DFT results

Task: estimate the DFT-PBE result for W2MoO9 (Cmmm).
Answer: lowest optical phonon frequency at Γ (imaginary shown as negative) -386.0 1/cm

Task: estimate the Stillinger-Weber (force field) result for wurtzite ZnS.
Answer: lowest optical phonon frequency at Γ (imaginary shown as negative) 84.85 1/cm

Q: What does MACE-MPA-0 (machine-learned potential) give for GeZr3O8 (Pmmm)?
A: The lowest optical phonon frequency at Γ (imaginary shown as negative) is -278.8 1/cm.

Task: estimate the PET-OMat-S (machine-learned potential) result for Na2BiSbTe4 (C2/m).
Answer: lowest optical phonon frequency at Γ (imaginary shown as negative) 42.15 1/cm

Task: estimate the DFT-PBEsol result for SnSi3 (R3m).
Answer: lowest optical phonon frequency at Γ (imaginary shown as negative) 73.16 1/cm

Task: estimate the DFT-PBEsol result for NaYOS (Pmm2, No. 25).
Answer: lowest optical phonon frequency at Γ (imaginary shown as negative) 101.2 1/cm, ε$_∞$ (isotropic average) 3.806 and polarization-averaged long-wavelength refractive index 1.951

Q: What does PET-OMat-S (machine-learned potential) give for Ta$_2$TiNbO$_8$ (Imm2, No. 44)?
A: The lowest optical phonon frequency at Γ (imaginary shown as negative) is 48.99 1/cm.

Task: estimate the MACE-MPA-0 (machine-learned potential) result for Sn3Ge3P8 (R-3m).
Answer: lowest optical phonon frequency at Γ (imaginary shown as negative) -25.94 1/cm